DFT results

## Cs2Ni2CoS4 (Fmmm)
LDA+U results
magnetization M: 0.11 Bohr magnetons per atom